Computed values

r2SCAN meta-GGA run on chromium manganese silicide (CrMnSi2) (space group P2_1, monoclinic) finished: net magnetic moment = 0.75 μB per atom
r2SCAN meta-GGA run on lanthanum nickel silicide (LaNi2Si) (space group Cmcm, orthorhombic) finished: net magnetic moment = 0.00 μB per atom